Computed values

4H-SiC, Ge(Si)–Si(C) complex | r2SCAN meta-GGA (remark: Ge_Si–Si_C(+1) can rearrange into a lower defect; Ge_Si–Si_C(0) can rearrange into a lower defect) | transition level above valence band (+1/0) 0.05 eV
Zn2TeSe (P3m1), Se vacancy | HSE06 hybrid DFT | transition level above valence band (+2/0) 0.66 eV | transition level below conduction band (+2/0) 0.84 eV
Cu2 Mg1 S1 Si1 Te3 (Cm, monoclinic), F(Te) defect, Wyckoff 4b, (x, y, z) = (0.13, 0.24, 0.74) | r2SCAN+rVV10 with HSE06 band edges | transition level above valence band (+1/-1) 0.87 eV | transition level below conduction band (+1/-1) 0.85 eV
Cu2 Ge1 S2 Se2 Zn1 (Pmn21, orthorhombic), Sb(Ge) defect | HSE06 hybrid DFT | transition level above valence band (+1/0) 0.69 eV | transition level below conduction band (+1/0) 0.76 eV | transition level above valence band (0/-1) 1.09 eV | transition level below conduction band (0/-1) 0.37 eV
cubic Y2O3 (Ia-3), Zr on Y's site | HSE06 hybrid DFT | transition level above valence band (+1/0) 5.12 eV | transition level below conduction band (+1/0) 0.54 eV | transition level above valence band (0/-1) 5.32 eV | transition level below conduction band (0/-1) 0.34 eV
kesterite Ag2ZnSnS4, Sr(Ag) defect, direct coordinates 0 0.5 0.25, Wyckoff symbol 2c | HSE06 hybrid DFT | transition level above valence band (+1/0) 1.61 eV | transition level below conduction band (+1/0) 0.03 eV
Ba1 Mo4 O16 P2 (I-42m, tetragonal), Ta(Mo) defect | r2SCAN with HSE06 band edges | transition level above valence band (+1/0) 0.96 eV | transition level below conduction band (+1/0) 2.26 eV | transition level above valence band (0/-1) 2.60 eV | transition level below conduction band (0/-1) 0.61 eV
benitoite-type KMgP3O9, Li(Mg) defect | r2SCAN with HSE06 band edges (remark: further charges may be stable) | transition level above valence band (0/-1) 1.86 eV | transition level below conduction band (0/-1) 5.15 eV
monoclinic ZrO2 (P21/c, monoclinic), Ti(Zr)–F(i) complex | r2SCAN meta-GGA (remark: Ti_Zr–F_i can rearrange into a lower defect) | transition level above valence band (-1/-2) 3.48 eV
polar orthorhombic HfO2 (Pca21, orthorhombic), Mg(Hf)–Ta(Hf) complex | PBE0 (remark: the host may rearrange around Mg_Hf–Ta_Hf(+1)) | transition level above valence band (+1/-1) 1.60 eV
Ba1 F2 O7 Si2 Y2 (P-1, triclinic), V(F) defect, 2i position, fractional coordinates 0.35, 0.48, 0.07 | DD-RSH-CAM (remark: further charges may be stable) | transition level above valence band (+1/0) 7.08 eV | transition level below conduction band (+1/0) 1.96 eV | transition level above valence band (0/-1) 7.64 eV | transition level below conduction band (0/-1) 1.40 eV
SnTe3O8 (Ia-3), Sn on Te's site | r2SCAN with HSE06 band edges (remark: further charges may be stable) | transition level above valence band (0/-1) 2.49 eV | transition level below conduction band (0/-1) 2.16 eV | transition level above valence band (-1/-2) 2.86 eV | transition level below conduction band (-1/-2) 1.79 eV
In1 O4 Sb1 (P21/c, monoclinic), O(i) defect | HSE06 hybrid DFT (remark: further charges may be stable) | transition level above valence band (+1/0) 0.85 eV | transition level below conduction band (+1/0) 1.89 eV
F1 S2 Sb1 Sr1 (P-1, triclinic), Sr(Sb) defect, 2i position, fractional coordinates 0.27, 0.6, 0.63 | r2SCAN+rVV10 with HSE06 band edges | transition level above valence band (+1/-1) 1.26 eV | transition level below conduction band (+1/-1) 0.80 eV
AgGaSiSe4 (I-4), Sn on Ga's site | DD-RSH-CAM | transition level above valence band (+1/0) 1.78 eV | transition level below conduction band (+1/0) 1.31 eV | transition level above valence band (0/-1) 1.83 eV | transition level below conduction band (0/-1) 1.26 eV
Ga2 Ge1 Mg1 N4 (I-42m, tetragonal), Mg(Ga) defect | HSE06 hybrid DFT (remark: further charges may be stable) | transition level above valence band (0/-1) 0.36 eV | transition level below conduction band (0/-1) 3.07 eV